{"compound": "rhombohedral lanthanum nickel silicide LaNi2Si", "space_group": "R-3m", "method": "r²SCAN", "permittivity at 633 nm (ε1)": -7.1, "permittivity at 633 nm (ε2)": 16}
{"compound": "orthorhombic BaIn4Sn2 intermetallic", "space_group": "Cmmm", "method": "r²SCAN", "permittivity at 633 nm (ε1)": -15, "permittivity at 633 nm (ε2)": 27}
{"compound": "HfRu2Zn", "space_group": "P4/mmm", "method": "r²SCAN", "permittivity at 633 nm (ε1)": 6.2, "permittivity at 633 nm (ε2)": 12}
{"compound": "monoclinic Mg5Rh intermetallic", "space_group": "C2/m", "method": "r²SCAN", "permittivity at 633 nm (ε1)": -7.8, "permittivity at 633 nm (ε2)": 19}
{"compound": "tetragonal BaSr2Pt2 intermetallic", "space_group": "P4/mbm", "method": "r²SCAN", "permittivity at 633 nm (ε1)": 1.5, "permittivity at 633 nm (ε2)": 13}
{"compound": "orthorhombic strontium germanide Sr3Ge4", "space_group": "Immm", "method": "r²SCAN", "permittivity at 633 nm (ε1)": 6.5, "permittivity at 633 nm (ε2)": 7.6}
{"compound": "tetragonal LaSc5Ag4 intermetallic", "space_group": "P4/mmm", "method": "r²SCAN", "permittivity at 633 nm (ε1)": -5.7, "permittivity at 633 nm (ε2)": 12}
{"compound": "orthorhombic La2ZnAl3 intermetallic", "space_group": "Fmmm", "method": "r²SCAN", "permittivity at 633 nm (ε1)": 0.34, "permittivity at 633 nm (ε2)": 23}
{"compound": "tetragonal Y5Ga2Bi intermetallic", "space_group": "I4/mcm", "method": "r²SCAN", "permittivity at 633 nm (ε1)": -0.35, "permittivity at 633 nm (ε2)": 15}
{"compound": "Cu5AuZn7", "space_group": "Imm2", "method": "r²SCAN", "permittivity at 633 nm (ε1)": -20, "permittivity at 633 nm (ε2)": 28}
{"compound": "triclinic PdSe2S2", "space_group": "P-1", "method": "r²SCAN", "permittivity at 633 nm (ε1)": -1.9, "permittivity at 633 nm (ε2)": 8.8}
{"compound": "cubic CsMn(CN)3", "space_group": "Fm-3m", "method": "r²SCAN", "permittivity at 633 nm (ε1)": 2.4, "permittivity at 633 nm (ε2)": 0.25}
{"compound": "tetragonal yttrium copper aluminum germanide YCu2AlGe", "space_group": "I4mm", "method": "r²SCAN", "permittivity at 633 nm (ε1)": -0.90, "permittivity at 633 nm (ε2)": 14}
{"compound": "tetragonal strontium palladium gold germanide SrPdAuGe2", "space_group": "I-4m2", "method": "r²SCAN", "permittivity at 633 nm (ε1)": -0.92, "permittivity at 633 nm (ε2)": 9.8}
{"compound": "orthorhombic CaYPt2 intermetallic", "space_group": "Pmn21", "method": "r²SCAN", "permittivity at 633 nm (ε1)": 1.9, "permittivity at 633 nm (ε2)": 20}
{"compound": "orthorhombic HoAsSe", "space_group": "Pnma", "method": "r²SCAN", "permittivity at 633 nm (ε1)": 2.4, "permittivity at 633 nm (ε2)": 16}